First-principles data

We ran HSE06 on the (100) surface of BaVNiAs2 [I-4m2] (4.0 Å film) and found that its valence band maximum below the vacuum level is 4.5 eV.

When an orthorhombic BaSr$_{2}$O$_{3}$(100) slab [Immm, no. 71] (slab thickness = 3.7 Å) is calculated with PBEsol, the valence band maximum below the vacuum level is 3.1 eV.

When a monoclinic Ag$_{2}$PbBr$_{4}$(010) slab [C2/m, no. 12] (slab thickness = 11.2 Å) is calculated with HISS, the valence band maximum below the vacuum level is 6.9 eV.

We ran LAK on a delta-LiAlO$_{2}$(110) slab (slab thickness = 5.5 Å) and found that its valence band maximum below the vacuum level is 6.3 eV.

We ran r²SCAN on a tetragonal NaAg$_{4}$Cl$_{5}$(100) slab [I4/mmm, no. 139] (slab thickness = 5.8 Å) (remark: doubtful: the cells may differ in a second way, such as a distortion that only some of them made, so their differences needn't come from the stated change) and found that its valence band maximum below the vacuum level is 5.6 eV.

When a trigonal ScAlN$_{2}$(11-20) slab [P3m1, no. 156] (slab thickness = 5.0 Å) is calculated with HSE06, the valence band maximum below the vacuum level is 4.9 eV.

We ran HSE06 on a monoclinic Al$_{6}$PAs$_{5}$(010) slab [Cm, no. 8] (slab thickness = 6.0 Å) and found that its valence band maximum below the vacuum level is 5.9 eV.

When an orthorhombic SrScCuSSe$_{2}$(110) slab [Cmcm, no. 63] (slab thickness = 11.2 Å) is calculated with r²SCAN, the valence band maximum below the vacuum level is 4.8 eV.

We ran optB86b-vdW on an atomically thin sheet of monoclinic InRhBr$_{6}$ [C2, no. 5] (layer count 1) and found that its valence band maximum below the vacuum level is 6.6 eV.

When a monoclinic BaSI(010) slab [C2/m, no. 12] (slab thickness = 12.7 Å) is calculated with HSE06, the valence band maximum below the vacuum level is 5.2 eV.

We ran WC on a monoclinic Tl$_{2}$Se$_{5}$(010) slab [C2/m, no. 12] (slab thickness = 12.3 Å) and found that its valence band maximum below the vacuum level is 4.6 eV.

When a tetragonal BeZnTe$_{2}$(110) slab [I-42d, no. 122] (slab thickness = 10.3 Å) is calculated with PBEsol, the valence band maximum below the vacuum level is 5.2 eV.

We ran HSE06 on a tetragonal Cd$_{2}$SeTe(100) slab [P4/nmm, no. 129] (slab thickness = 8.3 Å) (remark: doubtful: this k-mesh is coarse for a metal) and found that its valence band maximum below the vacuum level is 5.3 eV.

When a sheet of VSe2H [R3m] (2 layers) is calculated with vdW-DF3-opt1, the valence band maximum below the vacuum level is 5.8 eV.

When an orthorhombic SiGe(100) slab [Pnnm, no. 58] (11.1-Å-thick slab passivated with hydrogen) is calculated with HSE06, the valence band maximum below the vacuum level is 5.2 eV.

When a sheet of SnGeS2Se2 [P21/m] (4 layers) is calculated with EV93, the valence band maximum below the vacuum level is 5.5 eV.

When an orthorhombic LiCNS(010) slab [Pnma, no. 62] (slab thickness = 7.3 Å) is calculated with vdW-DF3-opt2 (remark: doubtful: the cells may differ in a second way, such as a distortion that only some of them made, so their differences needn't come from the stated change), the valence band maximum below the vacuum level is 6.5 eV.

When a (001) film of Sr2Sn (about 10 Å thick, with Ca for the outermost Sr) is calculated with HSE06, the valence band maximum below the vacuum level is 3.0 eV.

When a monoclinic RbLiCd$_{3}$O$_{4}$(010) slab [Cm, no. 8] (slab thickness = 3.7 Å) is calculated with HSE06, the valence band maximum below the vacuum level is 4.2 eV.

We ran r²SCAN on a trigonal Ga$_{3}$AlAs$_{4}$(11-20) slab [P3m1, no. 156] (slab thickness = 10.0 Å) and found that its valence band maximum below the vacuum level is 5.4 eV.

We ran r²SCAN on a tetragonal CsO$_{4}$Br(001) slab [I4$_{1}$/amd, no. 141] (slab thickness = 18.5 Å) and found that its valence band maximum below the vacuum level is 7.7 eV.

We ran LDA on a monoclinic MgSe$_{2}$(001) slab [C2/m, no. 12] (slab thickness = 9.7 Å) and found that its valence band maximum below the vacuum level is 6.0 eV.

When a hexagonal CsMo$_{3}$S$_{3}$(0001) slab [P6$_{3}$/m, no. 176] (slab thickness = 8.8 Å) is calculated with HISS+SOC, the valence band maximum below the vacuum level is 4.1 eV.

When a tetragonal Rb$_{4}$GaI$_{5}$(110) slab [I4, no. 79] (slab thickness = 15.9 Å) is calculated with r²SCAN, the valence band maximum below the vacuum level is 4.7 eV.

When an orthorhombic CaTiN$_{2}$(100) slab [Pmmn, no. 59] (slab thickness = 5.4 Å) is calculated with HSE06, the valence band maximum below the vacuum level is 4.1 eV.

We ran LDA on a monoclinic Sc$_{4}$N$_{2}$Se$_{3}$(010) slab [C2/m, no. 12] (slab thickness = 3.7 Å) and found that its valence band maximum below the vacuum level is 6.3 eV.

When a sheet of Hf2Sn2PtSe10 is calculated with HSE06, the valence band maximum below the vacuum level is 6.3 eV.

We ran r²SCAN on a rhombohedral Ca$_{2}$LaBiO$_{6}$(11-20) slab [R-3, no. 148] (slab thickness = 9.0 Å) and found that its valence band maximum below the vacuum level is 5.7 eV.

When a (100)-cut slab of TlHF$_{2}$ (around 9 Å in thickness, indices relative to the ordered structure's axes) is calculated with PBEsol, the valence band maximum below the vacuum level is 6.8 eV.

When the (001) surface of CsAlSe2 [C2/c] (11.1 Å film) is calculated with PBEsol, the valence band maximum below the vacuum level is 5.2 eV.

We ran MS1 on a rhombohedral CsO$_{3}$Br(11-20) slab [R3m, no. 160] (slab thickness = 6.4 Å) and found that its valence band maximum below the vacuum level is 6.5 eV.

When Sn$_{\mathrm{Ga}}$ in a sheet of GaAlSe$_{3}$ (1 of 6 replaced) is calculated with BEEF-vdW, the valence band maximum below the vacuum level is 5.8 eV.